Simulation summary

r2SCAN+rVV10 on r2SCAN geometries run on cobalt disilicide (CoSi2) (space group Fm-3m), (111) cleavage through a layer of substitutional Sb on Si sites, fluorite-type structure, 2.05 Sb per nm² or 1 per 4 primitive cells of the plane, neutral cell, cut between atomic planes 1.53 Å apart, with Si outermost on both sides (remark: not checked against measurements) finished: change in relaxed work of separation per Sb atom (bulk-to-surface segregation energy, negative if embrittling) = -2.30 eV, change in relaxed work of separation ΔW_sep/W_sep,0 relative to the pure crystal = -19.6 %, ideal work of separation to form two relaxed surfaces = 3.09 J/m²